Formula  Case  Functional  Remark  Result
a-Si₃N₄ with 4.3 NH₂/nm² and 4.3 NH/nm²  reaction [CHO2]* + Mo(CO)6 → [CHO2]Mo(CO)5* + CO at a full inhibitor layer of HCOOH (bound by HCOOH + NH2* → CHO2* + NH3; 4.3 per nm²), 1.16 nm² cell, gas at 10 Pa  transition-state theory on ωB97M-V//r2SCAN+rVV10  not checked against measurements; an unconfirmed saddle; its edge-sharing tetrahedra may be unusually reactive; one patch of a glass that a learned potential made; the separated products may be too high; the slab has a lower form; with estimated vibrations  log10(net TOF / s⁻¹) at 150 °C, without competing reactions -9.3; log10(net TOF / s⁻¹) at 250 °C, without competing reactions -7.4; log10(net TOF / s⁻¹) at 350 °C, without competing reactions -6.1
amorphous indium zinc oxide with an atomic In:Zn ratio of 1:1  O atom (neighbours Zn at 2.02 Å (which has 4 O), Zn at 2.02 Å (4 O), Zn at 2.06 Å (4 O), In at 2.14 Å (4 O); 2.36 Å from the defect) at an O vacancy (charge +1; the missing O was bonded to 2 In and 2 Zn; nearest metals Zn at 1.9 Å, In at 2.0 Å, In at 2.1 Å, Zn at 2.3 Å and Zn at 3.1 Å)  LAK on r2SCAN geometries  not checked against measurements; a learned potential made the glass; it may ionize in a larger cell; this form is never the stable one in HSE06  isotropic hyperfine interaction constant of the ¹⁷O nucleus -54.9 MHz; principal value of A(¹⁷O) with the smallest magnitude -46.6 MHz; intermediate-magnitude principal value of the ¹⁷O hyperfine tensor -46.8 MHz; largest-magnitude principal value of the ¹⁷O hyperfine tensor -71.3 MHz
bare Ru(0001) slab  surface Ru atom (bonded to 9 Ru, and to C and Ru of the adsorbate; 0.1 Å above the adsorbate-free surface's top heavy atom; one of 2 alike) beside intact adsorbed RuCp2, coverage 0.99 per nm²  r2SCAN on r2SCAN+rVV10 geometries  partly dissociated, with a bond stretched by over 18%; at best metastable, as a reacted form is lower  Bader charge on Ru in the ground state 0.07 e; net Bader charge of the core-ionized ruthenium atom, core-hole charge included -0.23 e
amorphous HfO2 on amorphous In3GaZn2O8  In atom (bonded to 5 O at 2.08 to 2.20 Å; 2.2 Å from the defect's centre; 2.4 Å into the amorphous In3GaZn2O8 from the interface) at an O vacancy (charge 0; 1.6 Å into the amorphous In3GaZn2O8 from the interface) in a stack  HSE06  one small model of the interface  In IAO charge (ground state) 0.93 e